Computed values

| Formula | Symmetry | System | Method | Remark | Result |
|---|---|---|---|---|---|
| Hf₉Pb₄C₆ | R3̄m | (0001) facet | r²SCAN+rVV10 | - | γ_surf 0.4 J/m^2 |
| Pd₂Tl | Pnma | - | r2SCAN | - | total magnetic moment per atom 0.0 μB/atom |
| RhAlSi | Pnma | - | r2SCAN | - | cell volume per atom 14 Å^3/atom |
| TlAg3Te2 | C2/m | - | r²SCAN+rVV10 | - | formation energy from the elements -0.2 eV atom⁻¹ |
| LuCdO(BO3) | Pnma | interstitial H | r²SCAN, against HSE06's band edges | - | formation energy of H_i⁺ at the VBM relative to H₂ gas -1.75 eV |
| 10 µm of 3C-AlGaN2, doped to 1e16 cm⁻³ | - | - | PBE electron-phonon scattering with PBE bands corrected to HSE06, in an energy-diffusion equation | - | drift velocity of electrons at breakdown 0.929 10⁷ cm/s |
| BOCl | P21/c | (100) surface | r²SCAN+D4 | - | γ_surf 0.1 J/m^2 |
| thallium-doped SnS with a dopant concentration of 10^18.5 cm⁻³, grown at 360 °C and anion share 1 | - | - | VASP (PBEsol with hybrid band edges) | an upper limit | log10 of the compensating charge density in cm⁻³ 12 |